{"formula": "NbMoGe4", "sg": "C2/m, monoclinic", "case": "(110) surface, 9.3 Å thin film", "xc": "SCAN+rVV10", "work function [eV]": 4.91}
{"formula": "Hf2Ge", "sg": "I4/mcm", "case": "(100) surface, 6.5 Å film", "xc": "HSE06", "work function [eV]": 2.88}
{"formula": "MnIr2Ni6", "sg": "P-1, triclinic", "case": "(001) surface, 10.8 Å thin film", "xc": "HSE06", "remark": "not the ground state", "work function [eV]": 4.02}
{"formula": "V2FePt3", "sg": "Cmmm, orthorhombic", "case": "(010) surface, 11.3 Å thin film", "xc": "r2SCAN", "remark": "not the ground state; doubtful: the run may have ended in a false, metastable or unconverged electronic or spin state", "work function [eV]": 4.53}
{"formula": "Ta2W3Mo4", "sg": "P-3m1, trigonal", "case": "(11-20) surface, 8.9 Å thin film", "xc": "r2SCAN+SOC", "work function [eV]": 4.64}
{"formula": "WPd12", "sg": "Im-3, cubic", "case": "(001) surface, 7.3 Å thin film", "xc": "HSEsol", "work function [eV]": 5.06}
{"formula": "Hf2RuZn", "sg": "P4/mmm, tetragonal", "case": "(110) surface, 11.4 Å thin film", "xc": "r2SCAN", "work function [eV]": 4.30}
{"formula": "MgAu8Al2", "sg": "C2/m, monoclinic", "case": "(001) surface, 12.4 Å thin film", "xc": "PBEsol", "work function [eV]": 4.62}
{"formula": "LaAgZn2", "sg": "Pnma, orthorhombic", "case": "(001) surface, 15.3 Å thin film", "xc": "HSE06", "work function [eV]": 2.81}
{"formula": "TiPd4", "sg": "I4/m, tetragonal", "case": "(110) surface, 8.7 Å thin film", "xc": "PBEsol", "work function [eV]": 4.53}
{"formula": "YbNiGa", "sg": "Pnma", "case": "(001) surface, 3.7 Å film", "xc": "SOGGA", "work function [eV]": 2.69}
{"formula": "LaNiSi2", "sg": "R-3m, rhombohedral", "case": "(11-20) surface, 5.9 Å thin film", "xc": "PBEsol", "work function [eV]": 3.68}